Within our DFT code (PBEsol), Si:P (20 nm, 4×10²⁰ cm⁻³) on Si:In (1×10¹⁸ cm⁻³) annealed for 0.008 s at 1250 °C is found to have an electrical sheet resistance of 217 Ω/sq and an electrically active impurity concentration at the surface of 34.8 10¹⁹ cm⁻³.

the junction in Si obtained by diffusing P from a 55 nm surface layer at 1×10²¹ cm⁻³ into a substrate with 5×10¹⁸ cm⁻³ B for 0.001 s at 1250 °C with 1.5 times as many interstitials was studied in our DFT code (PBEsol), where its electrical sheet resistance equals 85.0 Ω/sq and its electrically active impurity concentration at the surface equals 42.6 10¹⁹ cm⁻³.

40 nm Si with [As] = 5×10²⁰ cm⁻³ on a background of [B] = 1×10¹⁸ cm⁻³ (anneal: 1250 °C, 0.002 s, interstitial multiplier 5) was studied in VASP (LDA), where its electrical sheet resistance equals 134 Ω/sq and its electrically active impurity concentration at the surface equals 27.9 10¹⁹ cm⁻³.